First-principles data

[PBE+U] monoclinic Gd3Cu4Ga7 (#12): net magnetic moment = 1.6 μB/atom
[DFT (PBEsol)] tetragonal FeCo4 (#139): net magnetic moment = 1.8 μB/atom; vs experiment: Fe0.2Co0.8 (alloy): saturation moment per atom = 1.95 μB
[SCAN] hexagonal FeTaS4 (#187), +4.5% isotropic strain within the (0001) plane: net magnetic moment = 0.5 μB/atom
[DFT (PBEsol)] infinite-layer CaFeO2 (#123): net magnetic moment = 0.7 μB/atom
[r2SCAN meta-GGA] cubic Zn2MnSi (#225), under 12 GPa: net magnetic moment = 0.9 μB/atom
[DFT (PBE)] K2NiF4-type Sr2RuO4, +3% isotropic strain within the (100) plane (remark: doubtful): net magnetic moment = 0.0 μB/atom
[WC] antiperovskite Mn3InC (Pm-3m): net magnetic moment = 0.9 μB/atom
[PBE+U] tetragonal K3CrF7 (#127): net magnetic moment = 0.2 μB/atom
[DFT (PBE)] tetragonal Fe3Co3Ga2C (#99), under 1.5 GPa: net magnetic moment = 0.8 μB/atom
[DFT (PBEsol)] orthorhombic RuNbO4 (#65): net magnetic moment = 0.2 μB/atom
[DFT (PBEsol)] orthorhombic Co7Cu3 (#38): net magnetic moment = 1.1 μB/atom
[PBE+D3(BJ)] orthorhombic VAsCl (#38), -4.5% isotropic strain within the (100) plane: net magnetic moment = 0.0 μB/atom